Simulation summary

CsFeO₂(310) surface (#46) was studied in r2SCAN+U (remark: may be polar), where its surface energy γ equals 0.87 J m-2.